Within LDA, tetragonal (P42/nmc) Hf0.5Zr0.5O2 with Sc on 12.5% of the cation sites and compensating vacancies on 3.12% of the O sites (clamped to the polar phase's (001) plane at 0% biaxial strain, in its own lowest orientation, one quasi-random Hf14Zr14Sc4O62 cell) (remark: the same calculation in r2SCAN+rVV10 missed its lab check) is found to have a mean static permittivity (at fixed strain) of 40.7, a static permittivity normal to the film (at fixed strain, with its fourfold axis in the film's plane) of 48.4, a lowest principal static permittivity (at fixed strain) of 21.2, a middle principal static permittivity (at fixed strain) of 48.4 and a highest principal static permittivity (at fixed strain) of 52.6.

Sn-substituted beta-Ga2O3 (C2/m, Ga-site fraction 1.67%, dopant concentration 6.3×10²⁰ cm⁻³) (periodic array of neutral dopants, site beside 6 O, at the undoped r2SCAN lattice, site symmetry m, no spin-orbit coupling) was studied in LAK on r2SCAN geometries (remark: the same calculation in HSE06 missed its lab check), where its Fermi level above the valence band edge equals 4.020 eV, its rise of the absorption edge equals 0.783 eV, its optical effective mass of the electrons equals 0.394 m_e and its unscreened plasma energy equals 1.49 eV.